{"formula": "double perovskite Bi2FeCrO6", "xc": "DFT-r2SCAN", "magnetisation μ_0M computed with the r²SCAN functional [T]": 0.19}
{"formula": "2H-BaMnO3", "sg": "P63/mmc", "xc": "DFT-r2SCAN", "magnetisation μ_0M computed with the r²SCAN functional [T]": 0.00}
{"formula": "WFeB", "sg": "Pnma", "xc": "DFT-r2SCAN", "magnetisation μ_0M computed with the r²SCAN functional [T]": 0.00}
{"formula": "Ca3AgRuO6", "sg": "R-3c", "xc": "DFT-r2SCAN", "magnetisation μ_0M computed with the r²SCAN functional [T]": 0.00}